Simulation summary

A Si dangling bond (backed by three Si, a centre of the Pb family) with added CH3 near the interface of SiO2/Si(001) (model 3) (0.9 Å into the Si from interface 1) was studied in DFT-r2SCAN (remark: one site in one model; the site was built around H, so may be tight; a lower structure may be missing; its depth differs with its charge; not checked against measurements), where its passivation reaction energy (negative if exothermic) exchanging atoms with graphite and H2 molecules (Fermi level at mid-gap of Si) equals -1.84 eV and its passivation reaction energy (negative if exothermic) from CH4, releasing 1/2 H2 (Fermi level at mid-gap of Si) equals -0.60 eV.